Calculated properties

monoclinic HfO2 (P21/c), Mg on Hf's site next to Sc on Hf's site, charge 0, spin 1/2, about C1 symmetry, nucleus: Mg with 7 O at 2.00 to 2.44 Å, part of the defect, 2.44 Å from the atom with the most spin
functional: PBEsol on HSE06 geometries
remark: the sign means little, as η is near 1
quadrupole coupling eQVzz/h of ²⁵Mg: 3.28 MHz

corundum (alumina), complex of a Hf dopant on an Al site and a Mg dopant on an Al site (HfAl–MgAl), charge +1, spin 1/2, about C1 symmetry, nucleus: Mg with 6 O at 1.89 to 2.36 Å, part of the defect, 2.36 Å from the atom with the most spin
functional: PBEsol on HSE06 geometries
quadrupole coupling eQVzz/h of ²⁵Mg: 9.26 MHz
net spin on the atom (in its Voronoi cell): 0.005 electrons